Calculated properties

formula & symmetry & system & functional & remark & result \\
\hline
m-ZrO2 & - & diffusion of interstitial Fe, path: the lowest for long-range travel within one plane, charge 0 & r2SCAN meta-GGA & the supercell may bias an open shell's anisotropy; not checked against measurements & slope of the migration barrier with tensile biaxial strain in the (001) plane -79 meV/%; slope of the migration barrier with tensile strain under uniaxial stress along [100] -20 meV/% \\
dimer-reconstructed Si(100)-(2×1) surface with each dimer atom capped by one Br & - & etch step (*Si)2(*SiBr)SiBr + Cl(g) → (*Si)2SiBrCl + *SiBr• (Cl• breaking the Si-Si dimer bond), periodic surface cell, 1.18 nm² in area & transition-state theory on HSE06-D3(BJ)//r2SCAN+rVV10 with a ωB97M-V cluster correction & r2SCAN+rVV10 missed its lab check on barriers; a barrierless path may exist; semilocal DFT tends to lower or remove radicals' barriers & log10 of the rate constant of crossing the barrier in s⁻¹ (from the adsorbed state, 25 °C) 4.3; log10 of the rate constant of crossing the barrier in s⁻¹ (from the adsorbed state, 250 °C) 7.8; log10 of the rate constant of crossing the barrier in s⁻¹ (from the adsorbed state, 600 °C) 9.7 \\
monoclinic HfO2(-111) after chlorination, with terminal and bridging Cl densities of 2.3 and 6.9 per nm² & - & recoil ejection of HfCl from the surface, single trajectory, E_recoil = 15.58 eV, HfCl with its bridging ligands kicked collectively along the outward normal, 6 Hf–O + 1 Hf–Cl + 1 Cl–Hf bonds to the surface, Hf depth 2.88 Å below the top atom, cell area 1.31 nm², 0 K, leaving fragment = kicked atoms + ligands still attached − any lost & r2SCAN molecular dynamics & may be off, as the trajectory didn't conserve energy well & kinetic energy of the departing fragment along the normal (at 344.68 fs) 1.54 eV; kinetic energy of the departing fragment along the normal (at 392.68 fs) 1.13 eV \\
substrate-free (-201) film of beta-Ga2O3 (C2/m) made up of 6 cationic layers & - & indexed on a 12.2 × 3.0 × 5.8 Å cell, 2×1 supercell, 2 extra O per face bound as peroxide, per 45 Å² cell & one-shot HSE06 on r2SCAN+rVV10 orbitals and geometries & not checked against measurements & surface energy (mean of both faces, relative to the crystal and free O2 at 0 K) 2.15 J/m2; energy relative to the bulk β (C2/m) phase and free O2 at 0 K 502.6 meV per cation; energy change from the bare film (per O added as a peroxide, taking up O2, negative if favorable) 1.692 eV; change in ionisation energy from the bare film (from the bulk band edge, mean of both faces) 1.44 eV \\
the aqueous cleavage of the Zr-N bond of ZrF3-NH2 (a cluster model of the oxidised surface of a nitride of Zr) by H2O2 (keeping its O-O bond) & - & 3 further explicit waters, etchant at 1 mol/L, a path on which the metal first binds the new group & ωB97M-V/SMD//B3LYP-D4 & this method missed its lab check; the change with temperature is unreliable; the metal has fewer neighbors than in many solids, so may react far more easily than its film; the metal may hold too few waters; ωB97M-V's barriers on metals are below measured ones & Gibbs energy barrier at 80 °C (largest rise from the reactants or any minimum reached first) 47.9 kJ/mol; log10 of the Eyring rate per bond in s⁻¹ (80 °C, 1 mol/L of etchant) 5.8 \\
amorphous In-Zn oxide (In:Zn = 1:2) & - & O atom (bonded to 2 In and 2 Zn; 2.89 Å from the defect) at an O vacancy (charge +2; the missing O was bonded to 4 Zn; nearest metals Zn at 2.0 Å, Zn at 2.1 Å, Zn at 2.3 Å, Zn at 2.5 Å and Zn at 3.5 Å) & r2SCAN meta-GGA & not checked against measurements; a learned potential made the glass; includes a lasting rearrangement of the glass; without the cell's charged background, about 0.2 eV higher per unit of positive charge; with the core hole its sign may differ & initial-state O 1s binding-energy shift (relative to its element's mean in the defect-free film) -0.06 eV; initial-state O 1s binding-energy shift (relative to the same atom without the defect) -0.10 eV \\
α-quartz SiO2(10-10) with 7.6 vicinal silanols per nm² & - & etch step (*O)3Si(OH) + HCl(g) → (*O)2SiCl(OH) + *OH (HCl breaking the Si-O back bond), simulation box with 1.31 nm² in-plane area & transition-state theory on HSE06-D3(BJ)//r2SCAN+rVV10 with a CCSD(T) cluster correction & r2SCAN+rVV10 missed its lab check on barriers & log10 of the rate of crossing the barrier in s⁻¹ (from the gas at 1 Torr, per free site, 25 °C) -32.8; log10 of the rate of crossing the barrier in s⁻¹ (from the gas at 1 Torr, per free site, 250 °C) -17.7; log10 of the rate of crossing the barrier in s⁻¹ (from the gas at 1 Torr, per free site, 600 °C) -9.6; log10 of the rate constant of crossing the barrier in s⁻¹ (from the adsorbed state, 25 °C) -28.8; log10 of the rate constant of crossing the barrier in s⁻¹ (from the adsorbed state, 250 °C) -11.1; log10 of the rate constant of crossing the barrier in s⁻¹ (from the adsorbed state, 600 °C) -1.7 \\
Ru(0001)-(1×1)-H with H in all fcc hollows & - & N atom (bonded to H, C and Si; one of 2 alike) of intact adsorbed SiH2(NHtBu)2, surface coverage 0.63 nm⁻² & RPBE ΔSCF on r2SCAN+rVV10 geometries & not checked against measurements; at best metastable, as a reacted form is lower & core-level N 1s binding-energy shift (relative to N bonded to H, C and Si in gaseous SiH2(NHtBu)2, after adding the adsorbate-free surface's work function) -0.81 eV \\
alpha-Al2O3 & R-3c & Ca on Al's site next to Cl on O's site, in its lowest form at each charge & DD-r2SCAN & the supercell may bias an open shell's anisotropy; not checked against measurements & slope of the formation energy with tensile biaxial strain in the (001) plane (charge +1, Fermi level at the valence band top) -580 meV/%; slope of the formation energy with tensile strain under uniaxial stress along [100] (charge +1, Fermi level at the valence band top, minimum over orientations) -249 meV/%; slope of the formation energy with tensile strain under uniaxial stress along [100] (charge +1, Fermi level at the valence band top, maximum over orientations) -150 meV/% \\
amorphous In-Ga-Zn oxide (In:Ga:Zn = 1:3:2) & - & O atom (bonded to 2 Ga and 1 Zn; 3.84 Å from the defect) at an O vacancy (charge 0; the missing O was bonded to 1 In and 2 Ga; nearest metals Ga at 1.8 Å, In at 1.8 Å, Ga at 2.8 Å, Ga at 3.3 Å and Zn at 3.3 Å) & HSE06 on r2SCAN geometries & such values missed their lab check; a learned potential made the glass & quadrupole coupling C_Q of ¹⁷O 5.44 MHz \\
Si2N2O & Cmc21 & Sc on Si's site, charge +1, spin 1, about C1 symmetry, nucleus: Si with 1 O at 1.59 Å and 3 N at 1.70 to 1.73 Å, 4.38 Å from the atom with the most spin & DD-PBE0 on HSE06 geometries & - & net spin on the atom (in its Voronoi cell) -0.004 electrons \\
a-In-Ga-O (In:Ga = 1:5) containing an O_i defect & - & where it rests as peroxide at charge 0, bond lengths O–Ga 1.87, 2.12 Å on one end and O–Ga 1.89 Å on the other & DD-PBE0 & a learned potential made the glass; not checked against measurements, and a related check on crystals missed; a single hole may be bound too weakly; one site in one model; includes a lasting rearrangement of the glass & effective correlation energy U -0.53 eV \\
Zn4SeS3 & P-43m & Sb_Zn defect, alloy with an ordered atomic arrangement & r2SCAN with HSE06 band edges & such peaks were too low in GaN & emission peak if radiative (hole capture at charge 0) 1.55 eV \\
Si dangling bond (backed by one Ge, one O and one Si) with added SH near the interface of HfO2/SiO2 on Si0.5Ge0.5(001) strained to Si & - & 0.6 Å from interface 1 into the Si0.5Ge0.5, whose upper (001) face abuts SiO2 & HSE06 hybrid DFT & one site in one model; shallow levels aren't counted; a lower structure may be missing & stable charge across the gap of Si0.5Ge0.5 0.00 e \\
Ge(111) covered by 1 ML H (one per top Ge atom) & - & etch step (*Ge)GeBr3 + Br(g) → *Ge• + GeBr4(g) (Br• breaking the last Ge-Ge back bond; once the site has reacted with 2 HBr), periodic surface cell, 1.25 nm² in area & rev-vdW-DF2//r2SCAN+rVV10 & r2SCAN+rVV10 missed its lab check on barriers; a barrierless path may exist; its electronic state is in doubt; semilocal DFT tends to lower or remove radicals' barriers; without the halogen atom's spin-orbit coupling & transition-state energy (relative to the separated reactants) -0.14 eV \\
anatase (TiO2) & - & N_O defect, total magnetization (μB): 1 for q = +2, 0 for q = +1, metastable minimum for q = +2 & DD-r2SCAN & one charge is never the lowest (negative U); the host also self-traps holes; such values missed their lab check & vertical emission energy if radiative (hole capture at charge +1) 1.25 eV; vertical photoionization energy (hole release from charge +2) 3.86 eV \\
CH3C(CH2)NCCHN(ads) → CH3C(CH)NCCHN(ads) + H(ads) on CoSi2(110) with mixed Co/Si termination & - & - & RPBE//rev-vdW-DF2 & not checked against measurements & reaction energy (each species adsorbed separately) -0.04 eV \\
Al(CH3CH(CH2)CH3)F2* ⟶ AlF2* + CH3CH(CH2)CH3* over the Al termination of D023-type ZrAl3(110) & - & - & rev-vdW-DF2 & - & Al-C distance in the transition state (breaking bond) 2.50 Å; magnitude of the transition state's imaginary frequency (rigid slab) 87 cm-1; net Bader charge on the adsorbate in the transition state -1.27 e; zero-point correction to the forward barrier 0.00 eV \\
o-phase Hf0.5Zr0.5O2(100) on an amorphous SiO2 layer & - & Zr atom (bonded to 6 O at 1.97 to 2.23 Å; 2.4 Å from the defect's centre; 3.8 Å into the orthorhombic Hf0.5Zr0.5O2 from the interface) at an O vacancy (charge +2; 5.9 Å into the orthorhombic Hf0.5Zr0.5O2 from the interface) in a stack & HSE06 hybrid DFT & one small model of the interface; the alloy is an ordered stand-in & intrinsic-atomic-orbital (IAO) charge of Zr (ground state) 1.58 e \\
C & Fd-3m & Sn on C's site next to interstitial C, charge -1, Cs symmetry & PBEsol at r2SCAN's lattice & the defect has a further local mode, which wasn't calculated & mean distance from C to 2 C neighbours (for the defect's C) 1.351 Å \\
BN & F-43m & S_N-C_N associate, +1 charge state, S = 1/2, symmetry close to Cs & DD-PBE0 on HSE06 geometries & - & net spin on all the B atoms 0.22 electrons; net spin on all the C atoms 0.35 electrons; net spin on all the N atoms 0.34 electrons; net spin on all the S atoms 0.09 electrons \\
zinc-blende GaP & F-43m & Si on Ga's site next to Si on Ga's site, charge 0, Cs symmetry, local vibrational mode: the 5th highest of 6, mostly of atoms other than the defect's Si and Si, in a phonon gap & r2SCAN meta-GGA & the structure may be metastable in r2SCAN & share of the mode's kinetic energy (on a P 2.58 Å from the defect's Si) 0.67 \\
(0001) facet of LaF3 & - & ligand transfer F* + BBr3 → Br* + BFBr2, which hands Br to a top La atom (originally bonded to 9 F), periodic surface cell, 1.33 nm² in area & HSE06-D3(BJ)//r2SCAN+rVV10 & r2SCAN+rVV10 missed its lab check on barriers; a lower path may exist & activation barrier (from the adsorbed state) 0.63 eV; transition-state energy (relative to the separated reactants) -0.99 eV; reverse barrier (from the adsorbed products) 1.42 eV \\
RhAl & Pm-3m & Ca_Al defect & RPBE on r2SCAN geometries & not checked against measurements & solution energy (against bulk Ca and bulk Al) 2.09 eV \\